Computed values

1. MnCrVO6 (manganese chromium vanadium oxide) (P-1): r2SCAN+U volume per atom 11.3 A^3/atom